A Ga atom (bonded to 5 O at 1.88 to 2.07 Å) in amorphous In-Ga-Zn oxide (In:Ga:Zn = 4:1:1) (defect-free, quenched sample 1) was studied in r2SCAN with semicore states (remark: such values missed their lab check; a learned potential made the glass; the sign means little, as η is near 1), where its ⁷¹Ga QCC (C_Q) equals 9.5 MHz.
A Ga atom (bonded to 4 O and 1 H; to 5 O without the defect; 1.82 Å from the defect) at an O vacancy holding one H (charge +1; as H on metal; the missing O was bonded to 2 Ga and 1 Zn; nearest metals Ga at 1.7 Å, Ga at 1.9 Å, Zn at 2.0 Å, In at 3.2 Å and Zn at 3.4 Å) in amorphous oxide with a metal composition of In:Ga:Zn = 1:1:2 was studied in LAK on r2SCAN geometries (remark: such values missed their lab check; a learned potential made the glass), where its ⁷¹Ga QCC (C_Q) equals 40.9 MHz.
A Ga atom (bonded to 6 O at 1.92 to 2.06 Å) in In-Ga-O in the amorphous phase (In:Ga at. ratio 1:5) (pristine, quenched model 2) was studied in HSE06 on r2SCAN geometries (remark: such values missed their lab check; a learned potential made the glass), where its ⁷¹Ga QCC (C_Q) equals 10.6 MHz.
Within HSE06 on r2SCAN geometries, a Ga atom (neighbours O at 1.78, 1.84 and 1.91 Å; H at 1.67 Å; nearest metal Zn at 2.90 Å; 1.67 Å from the defect) at an O vacancy holding one H (charge -1; as H on metal; the missing O was bonded to 2 Ga and 2 Zn; nearest metals Zn at 1.9 Å, Ga at 2.1 Å, Ga at 2.1 Å, Zn at 2.2 Å and Zn at 3.2 Å) in amorphous Ga-Zn oxide (Ga:Zn = 1:1) (remark: such values missed their lab check; a learned potential made the glass; metals trap two of the electrons, and in HSE06 such forms are almost never as stable as charge +1; the sign means little, as η is near 1) is found to have a ⁷¹Ga QCC (C_Q) of -22.7 MHz and an electric-field-gradient (EFG) asymmetry η of 0.99.